Calculations on CsRbZrF6 [P-3m1] (P-3m1 order with 0% unlike pairs) with GGA-PBE yield a configurational energy (P3m1 ordering taken as zero) of -1.808 meV atom⁻¹. Calculations on hexagonal W2S3Se [P-6m2, no. 187] (P-6m2 order with 20% unlike pairs) with rev-vdW-DF2 (remark: doubtful: it includes the strain energy of another functional's geometry) yield a configurational energy (P3m1 ordering taken as zero) of 0.976 meV atom⁻¹. Calculations on trigonal Sn2SSe3 [P-3m1, no. 164] (P-3m1 order with 12% unlike pairs) with PBE+D3(BJ) yield a configurational energy (P3m1 ordering taken as zero) of 0.228 meV atom⁻¹. Calculations on trigonal Sn5S8Se2 [P-3m1, no. 164] (P-3m1 order with 10% unlike pairs) with LDA yield a configurational energy (P3m1 ordering taken as zero) of 0.014 meV atom⁻¹.